First-principles data

* F₃GaMg [Pm3̄m, cubic]: r2SCAN meta-GGA average volume per atom 12.6 Å^3/atom
* Be₄CuNi₃ [Im3̄m, cubic]: r2SCAN meta-GGA bulk elastic modulus 186 GPa
* BaSbTi [P4/nmm, tetragonal]: r2SCAN meta-GGA net spin moment 0.31 μ_B/atom
* Na2Tl12TiNb6O24 [C2/m]: HSE06 hybrid DFT net spin moment 0.00 μ_B/atom